DFT results

HgMnTe2 (space group R3m), on the lattice of CdMnTe2
functional: PBE
largest spin moment on one atom: 4.279 μB

Sn5Ge7 (space group P3)
functional: PBE
lattice constant a: 7.483 Å
lattice constant c: 7.129 Å
density: 5.293 g/cm³
mean distance to the nearest neighbour: 2.599 Å
shortest distance from Sn to its first shell of neighbours: 2.631 Å
longest distance from Sn to its first shell of neighbours: 2.805 Å

Hf5MoCN5 (space group P3m1), under 8 GPa pressure
functional: PBE
lattice constant a: 3.191 Å
lattice constant c: 15.40 Å
density: 13.09 g/cm³
mean distance to the nearest neighbour: 2.232 Å

tausonite (SrTiO3), ε_biax = +0.8% in the (001) plane
functional: PBEsol
energy relative to the unstrained cell: 1.700 meV/atom
mean in-plane stress, positive in tension: 2.966 GPa

2H-CuGaO2 (space group P6_3/mmc), ε_biax = +0.5% in the (11-20) plane
functional: LDA
strain normal to the (11-20) plane: -0.408 %

α-SnSe
functional: LDA
remark: doubtful
mean electron effective mass: 0.17 m_e

BaSrHfTiO6 (space group F-43m), at 5 GPa
functional: PBEsol
lattice constant a: 7.992 Å
density: 7.120 g/cm³
mean distance to the nearest neighbour: 2.134 Å

In4TeSe2S, sheet
functional: PBE+D3(BJ)
remark: doubtful
electron affinity: 4.48 eV